Formula; Case; Method; Remark; Result
hydroxylated monoclinic HfO₂(1̄11) slab carrying 2.3 bridging and 2.3 terminal OH groups per square nanometer; "band of the Hf-O stretch of OH bonded to Hf (mixed with the torsion of OH bonded to Hf; one mode per cell) at the reacting site before the step O-H* + GaEt3 → O-GaEt2* + C2H6, slab model with a cell area of 1.3 nm²"; DFT (PBEsol); such values missed their lab check in r2SCAN+rVV10; harmonic wavenumber 508 cm-1
α-cristobalite SiO2(101) with 4.9 single silanols per nm²; "band of the O-H stretch of hydrogen-bonded OH bonded to Si (the 3rd highest in wavenumber of 3 such; one mode per cell) at the reacting site after the step O-H* + Si(nPr)(OMe)3 → O-Si(OMe)3* + C3H8, 1.6 nm² cell"; DFT (PBEsol); "not checked against measurements; the product may have lower forms"; infrared intensity (per cell, field normal to the surface) 330 km/mol